Simulation summary

compound	space group	theory	result
ZrSi3S8	#12	r2SCAN+rVV10	computed bandgap 0.43 eV
ZrNi2SiGe	#107	r²SCAN	atomic volume 14.1 Å³ per atom